Calculated properties

compound & space group & system & functional & remark & result \\
\hline
Cu$_3$PtZn$_4$ & Pmma & neutral C at an interstitial site (C$_{\mathrm{i}}$), relative to the pure elements, supercell of 32 atoms & r2SCAN meta-GGA & - & defect formation energy 2.98 eV \\
Nb4AsP3 & Pc & - & HSEsol+SOC & doubtful & computed gap between filled and empty levels 0.284 eV \\
TaCo & Cmcm & (010) surface, 12.4 Å film & r2SCAN meta-GGA & - & surface energy 2.96 J/m² \\
ScPd7As2 & I4/mmm & - & r2SCAN+D3(BJ) & doubtful: it includes the strain energy of another functional's geometry & energy of formation -0.62 eV per atom \\